Crystal & Space group & System & Functional & Remark & Result & observed \\
\hline
zircon-type HfSiO$_4$ & - & (110) face, thickness t = 9.3 Å & DFT (PBEsol) & - & E$_{vac}$ − E$_{VBM}$ 7.91 eV & - \\
GaSb & - & neutral Ga vacancy, Ga-rich limit, 32-atom supercell & DFT-LDA & doubtful: it includes the strain energy of another functional's geometry & defect formation enthalpy ΔH$_f$ 1.60 eV & - \\
delta-GaSe & P63mc & sheet, 1 layer & hybrid DFT (HSE06) & - & EA 3.39 eV & GaSe (phase not stated): electron affinity = 3.35 eV \\
W$_2$Co$_2$BP & #31 & (010) face, thickness t = 17.5 Å & DFT (PBE) & - & DOS near E$_F$ (about ±0.2 eV) 0.753 states/eV per atom & - \\